| crystal | case | functional | remark | ω_harm [cm-1] |
|---|---|---|---|---|
| OH-terminated α-cristobalite SiO₂(101) with 4.9 single Si-OH groups per nm² | band of the O-H stretch of weakly hydrogen-bonded OH bonded to Si (one mode per cell) at the reacting site after the step Hf-O-H* + SiMe3(NMe2) → Hf-O-SiMe3* + HNMe2 (earlier: HfCl4 binds at O-H and loses Cl as HCl, then H2O replaces the grafted group's Cl with OH, releasing HCl (three times)), cell area 1.6 nm² | DFT-PBEsol | such values missed their lab check in r2SCAN+rVV10; another conformer than in r2SCAN+rVV10; the product may have lower forms | 3475 |